Calculations on Be-substituted Pbca HfO2 (antipolar orthorhombic), Be/(all cations) = 3.12%, compensating O vacancy site fraction = 1.56% (in-plane cell vectors of the polar phase's (001) plane scaled by -2% biaxial strain, own orientation of lowest energy, one special quasi-random Hf31BeO63 cell) with r2SCAN+rVV10 yield an effective coordination number of Be of 3.0, a mean bond length of Be of 1.582 Å, an effective coordination number of Hf of 6.7, a mean bond length of Hf of 2.130 Å, an effective coordination number of O of 3.3 and a mean bond length of O of 2.105 Å.